First-principles data

* HfTi2S2Se4 (space group P3m1): r2SCAN+rVV10 volumetric mass density 5.432 g/cc, average nearest-neighbour interatomic distance 2.534 Å, cell parameter a 3.578 Å, c-axis lattice parameter 18.04 Å, mean Ti-site bond distance (CN = 6) 2.534 Å
* barium bismuth sulfide BaBi$_{2}$S$_{6}$ (space group P$\bar{3}$1m): HSE06 volumetric mass density 4.611 g/cc, average nearest-neighbour interatomic distance 2.666 Å, cell parameter a 6.693 Å, c-axis lattice parameter 6.941 Å, mean nearest-neighbour (NN) distance of sulfur for a coordination number of 2 2.599 Å
* hafnium carbide Hf$_{4}$C (space group Pm$\bar{3}$m): r2SCAN volumetric mass density 12.76 g/cc, average nearest-neighbour interatomic distance 2.466 Å, cell parameter a 4.554 Å, mean C-site bond distance (CN = 6) 2.277 Å
* lead zinc selenide Pb$_{3}$ZnSe$_{4}$ (space group I$\bar{4}$2m): r2SCAN volumetric mass density 5.964 g/cc, average nearest-neighbour interatomic distance 2.663 Å, cell parameter a 6.572 Å, c-axis lattice parameter 12.93 Å, mean Pb-site bond distance (CN = 4) 2.965 Å
* RuCu5 (space group R32): r2SCAN volumetric mass density 9.693 g/cc, average nearest-neighbour interatomic distance 2.548 Å, cell parameter a 4.429 Å, c-axis lattice parameter 12.67 Å, mean Ru-site bond distance (CN = 12) 2.568 Å
* Ta$_{6}$Te$_{3}$S (space group Amm2): r2SCAN+D3(BJ) volumetric mass density 11.66 g/cc, average nearest-neighbour interatomic distance 2.743 Å, cell parameter a 4.822 Å, b-axis lattice constant 4.826 Å, c-axis lattice parameter 18.36 Å, mean nearest-neighbour (NN) distance of tellurium for a coordination number of 5 2.914 Å
* Al$_{2}$Ga$_{2}$GeSb$_{2}$Te (space group C2): HSE06 volumetric mass density 4.720 g/cc, average nearest-neighbour interatomic distance 2.542 Å, cell parameter a 13.56 Å, b-axis lattice constant 6.073 Å, c-axis lattice parameter 6.074 Å, lattice angle β of the conventional cell 116.3 degrees
* Pd-Rh-Al compound PdRh$_{2}$Al$_{3}$ (space group P$\bar{3}$m1): r2SCAN volumetric mass density 8.027 g/cc, average nearest-neighbour interatomic distance 2.582 Å, cell parameter a 4.247 Å, c-axis lattice parameter 5.208 Å, mean nearest-neighbour (NN) distance of rhodium for a coordination number of 8 2.598 Å, mean nearest-neighbour (NN) distance of palladium for a coordination number of 8 2.610 Å
* KIn3As2Te2 (space group P-4m2): r2SCAN volumetric mass density 4.609 g/cc, average nearest-neighbour interatomic distance 2.789 Å, cell parameter a 4.421 Å, c-axis lattice parameter 14.54 Å, mean K-site bond distance (CN = 4) 3.397 Å
* Mo-Ru-Ni compound Mo$_{2}$RuNi (space group Cmmm): r2SCAN volumetric mass density 10.57 g/cc, average nearest-neighbour interatomic distance 2.676 Å, cell parameter a 5.352 Å, b-axis lattice constant 7.554 Å, c-axis lattice parameter 2.732 Å, closest interatomic contact involving ruthenium 2.676 Å
* Ag$_{3}$AuC$_{4}$N$_{4}$S$_{4}$ (space group Pm): PBEsol volumetric mass density 3.925 g/cc, average nearest-neighbour interatomic distance 1.528 Å, cell parameter a 6.989 Å, b-axis lattice constant 4.040 Å, c-axis lattice parameter 11.28 Å, lattice angle β of the conventional cell 91.16 degrees
* lutetium indium oxide Lu$_{6}$In$_{2}$O (space group Fm$\bar{3}$m): r2SCAN volumetric mass density 10.33 g/cc, average nearest-neighbour interatomic distance 2.565 Å, cell parameter a 9.410 Å, avg. 1NN shell distance (Lu site) 2.348 Å
* lanthanum bismuth indium oxide LaBiIn$_{2}$O$_{6}$ (space group Imm2): r2SCAN volumetric mass density 7.963 g/cc, average nearest-neighbour interatomic distance 2.178 Å, cell parameter a 5.784 Å, b-axis lattice constant 8.298 Å, c-axis lattice parameter 5.852 Å, mean In-site bond distance (CN = 6) 2.160 Å
* Mo2WAl9 (space group Fmmm): r2SCAN volumetric mass density 5.729 g/cc, average nearest-neighbour interatomic distance 2.629 Å, cell parameter a 5.325 Å, b-axis lattice constant 8.294 Å, c-axis lattice parameter 16.24 Å, mean W-site bond distance (CN = 12) 2.785 Å
* GePbS4 (space group I-4): r2SCAN volumetric mass density 4.120 g/cc, average nearest-neighbour interatomic distance 2.267 Å, cell parameter a 5.841 Å, c-axis lattice parameter 9.643 Å, mean Pb-site bond distance (CN = 4) 2.528 Å
* ordered Rb0.25K0.75NaS (space group I4mm, tetragonal): r2SCAN volumetric mass density 2.224 g/cc, average nearest-neighbour interatomic distance 2.933 Å, cell parameter a 6.516 Å, c-axis lattice parameter 14.87 Å, mean nearest-neighbour (NN) distance of potassium for a coordination number of 9 3.426 Å, mean nearest-neighbour (NN) distance of rubidium for a coordination number of 9 3.443 Å
* Sc-In compound ScIn$_{2}$ (space group P6/mmm): r2SCAN volumetric mass density 6.668 g/cc, average nearest-neighbour interatomic distance 2.979 Å, cell parameter a 4.906 Å, c-axis lattice parameter 3.281 Å, mean In-site bond distance (CN = 3) 2.832 Å
* In$_{2}$Ga$_{4}$Te$_{3}$SSe$_{2}$ (space group Cm): r2SCAN+D3(BJ) volumetric mass density 5.123 g/cc, average nearest-neighbour interatomic distance 2.528 Å, cell parameter a 17.54 Å, b-axis lattice constant 3.977 Å, c-axis lattice parameter 10.53 Å, lattice angle β of the conventional cell 107.3 degrees
* Cs3Rb5Te4 (space group Pm): r2SCAN volumetric mass density 3.731 g/cc, average nearest-neighbour interatomic distance 3.692 Å, cell parameter a 9.173 Å, b-axis lattice constant 5.710 Å, c-axis lattice parameter 11.36 Å, lattice angle β of the conventional cell 90.45 degrees
* zinc cadmium selenide ZnCdSe$_{2}$ (space group P$\bar{4}$m2): HSE06 volumetric mass density 5.370 g/cc, average nearest-neighbour interatomic distance 2.546 Å, cell parameter a 4.171 Å, c-axis lattice parameter 11.94 Å, mean Zn-site bond distance (CN = 4) 2.491 Å
* In$_{2}$SSe$_{2}$ (space group I4$_{1}$md): r2SCAN volumetric mass density 4.099 g/cc, average nearest-neighbour interatomic distance 2.491 Å, cell parameter a 7.483 Å, c-axis lattice parameter 12.14 Å, mean In-site bond distance (CN = 4) 2.585 Å
* Au$_{2}$Ga$_{2}$Te$_{3}$Se (space group C2): r2SCAN volumetric mass density 7.208 g/cc, average nearest-neighbour interatomic distance 2.584 Å, cell parameter a 13.45 Å, b-axis lattice constant 6.193 Å, c-axis lattice parameter 6.165 Å, lattice angle β of the conventional cell 116.8 degrees
* tin carbide Sn$_{2}$C (space group I$\bar{4}$m2): r2SCAN volumetric mass density 6.307 g/cc, average nearest-neighbour interatomic distance 2.362 Å, mean nearest-neighbour (NN) distance of tin for a coordination number of 2 2.459 Å
* V-Ta compound VTa (space group Cmmm): r2SCAN volumetric mass density 12.16 g/cc, average nearest-neighbour interatomic distance 2.684 Å, cell parameter a 3.202 Å, b-axis lattice constant 4.590 Å, c-axis lattice parameter 4.308 Å, mean Ta-site bond distance (CN = 8) 2.741 Å